Simulation summary

| crystal | symmetry | functional | result |
|---|---|---|---|
| Zr4IrCu | I422 | r2SCAN | Fermi-level DOS projected onto Zr 4d orbitals (per eV per Zr atom) 1.16; Fermi-level DOS projected onto Ir 5d orbitals (per eV per Ir atom) 0.32; Fermi-level DOS projected onto Cu 3d orbitals (per eV per Cu atom) 0.12 |
| Sc3Pt2 | R-3 | r2SCAN | Fermi-level DOS projected onto Sc 3d orbitals (per eV per Sc atom) 1.22; Fermi-level DOS projected onto Pt 5d orbitals (per eV per Pt atom) 0.12 |
| Sc5Mg2RhPt2 | P4/mbm | r2SCAN | Fermi-level DOS projected onto Sc 3d orbitals (per eV per Sc atom) 0.83; Fermi-level DOS projected onto Rh 4d orbitals (per eV per Rh atom) 0.56; Fermi-level DOS projected onto Pt 5d orbitals (per eV per Pt atom) 0.091 |
| ZrNbMo | Imma | r2SCAN | Fermi-level DOS projected onto Zr 4d orbitals (per eV per Zr atom) 0.85; Fermi-level DOS projected onto Nb 4d orbitals (per eV per Nb atom) 0.92; Fermi-level DOS projected onto Mo 4d orbitals (per eV per Mo atom) 0.52 |